Calculated properties

Al6AsN5 [P31m]
functional: optB86b-vdW
remark: doubtful: it includes the strain energy of another functional's geometry
formation energy referenced to the P63mc phases of AlN and AlAs: 164.2 meV per atom